Simulation summary

[PET-OMat-S (machine-learned potential)] RbMgAs in P4/nmm: shear modulus (Hill average) = 15.29 GPa, Young's modulus (Hill average) = 37.27 GPa, elastic constant C11 = 56.10 GPa, elastic constant C12 = 9.85 GPa, elastic constant C13 = 12.47 GPa, elastic constant C33 = 26.94 GPa